Relaxed structures from a DFT study of the aqueous equilibrium [Ag(C2H8N2)(H2O)2]⁺ + C2H8N2 ⇌ [Ag(C2H8N2)2]⁺ + 2 H2O; ligand, in any protonation state: ethylenediamine

They can include metastable forms and fragments. Learned potentials proposed many of the starting structures.

A dissolved species (1 Ag, 4 C, 16 H and 4 N atoms, charge +1, singlet), relaxed in B3LYP-D4 in a continuum of water:
25
pbc="F F F"
Ag 0.06 -0.026 0.019
N 1.077 -1.74 -1.28
C 1.147 -1.255 -2.667
C -0.152 -0.572 -3.086
N -0.432 0.608 -2.254
H 0.508 -2.587 -1.229
H 2.005 -1.997 -0.941
H 1.364 -2.069 -3.381
H 1.977 -0.532 -2.734
H -0.989 -1.28 -2.967
H -0.088 -0.32 -4.16
H -1.393 0.923 -2.385
H 0.168 1.388 -2.528
N 0.944 1.351 1.753
C 0.231 1.003 2.992
C -1.268 0.845 2.747
N -1.545 -0.242 1.796
H 0.788 2.334 1.518
H 1.951 1.241 1.874
H 0.382 1.758 3.784
H 0.641 0.05 3.365
H -1.769 0.687 3.719
H -1.667 1.781 2.322
H -2.511 -0.201 1.472
H -1.43 -1.15 2.25

A dissolved species with 12 outer waters (1 Ag, 4 C, 40 H, 4 N and 12 O atoms, charge +1, singlet), relaxed in B3LYP-D4 in a continuum of water:
61
pbc="F F F"
Ag -0.395 -0.034 -0.394
N 1.041 -1.373 -1.944
C 0.57 -0.972 -3.28
C -0.952 -0.891 -3.335
N -1.469 0.145 -2.424
H 0.927 -2.382 -1.826
H 2.039 -1.185 -1.847
H 0.915 -1.668 -4.065
H 0.997 0.016 -3.512
H -1.382 -1.86 -3.036
H -1.259 -0.703 -4.379
H -2.475 0.037 -2.298
H -1.315 1.069 -2.837
N 0.6 1.311 1.251
C 0.363 0.688 2.562
C -1.061 0.15 2.677
N -1.327 -0.865 1.65
H 0.192 2.246 1.22
H 1.598 1.428 1.083
H 0.547 1.394 3.391
H 1.075 -0.144 2.677
H -1.208 -0.241 3.7
H -1.777 0.976 2.538
H -2.326 -1.043 1.558
H -0.893 -1.752 1.902
O -3.976 -1.469 -0.792
H -3.891 -0.575 -0.382
H -4.851 -1.789 -0.527
O -1.649 -4.329 2.047
H -1.805 -3.947 1.146
H -2.415 -4.053 2.573
O 3.859 1.948 -0.299
H 3.098 1.983 -0.917
H 3.747 1.122 0.229
O 1.525 2.357 -1.918
H 1.248 3.11 -1.333
H 1.037 1.59 -1.569
O 3.694 -0.212 1.419
H 3.405 0.177 2.258
H 3.069 -0.965 1.266
O 3.038 3.963 1.363
H 2.775 3.559 2.204
H 3.39 3.212 0.816
O -3.675 1.1 0.237
H -3.747 1.117 1.204
H -2.739 1.301 0.068
O 0.919 4.471 -0.299
H 0.078 4.372 0.172
H 1.62 4.344 0.388
O -0.352 2.653 -3.992
H 0.35 2.62 -3.303
H -0.73 3.542 -3.917
O 2.006 -2.306 0.931
H 1.314 -1.916 0.372
H 1.524 -2.651 1.724
O -1.996 -3.35 -0.492
H -2.691 -2.65 -0.568
H -1.174 -2.902 -0.743
O 0.691 -3.361 3.09
H 0.454 -2.696 3.754
H -0.173 -3.713 2.757
